Simulation summary

Li2MgCrRe2B6P12 (Cm), temperature: 300 by Boltzmann equation in r2SCAN -> lattice thermal conductivity (κ_xx + κ_yy + κ_zz)/3 at 300 K (r2SCAN, BTE) 11.69 W/mK, lattice contribution to the thermal conductivity along the least conducting axis at 300 K, calculated by solving the BTE with the r²SCAN functional 2.49 W/mK, κ_ph anisotropy ratio (max/min, 300 K, r2SCAN-BTE) 6.73, mean fractional phonon linewidth at T = 300 K from r²SCAN Boltzmann transport calculations 0.57 %, fraction of the phonon thermal conductivity carried by interband tunneling at 300 K (r2SCAN BTE) 3.43 %
YSi3O (P-3m1), temperature: 300 by Boltzmann equation in r2SCAN -> lattice thermal conductivity (κ_xx + κ_yy + κ_zz)/3 at 300 K (r2SCAN, BTE) 15.17 W/mK, lowest directional κ_L at 300 K (r2SCAN) 4.87 W/mK, ratio of the largest to the smallest principal lattice thermal conductivity at 300 K calculated with r2SCAN 4.2, r2SCAN average phonon linewidth-to-frequency ratio at 300 K 1.0 %, fraction of the phonon thermal conductivity carried by interband tunneling at 300 K (r2SCAN BTE) 1.68 %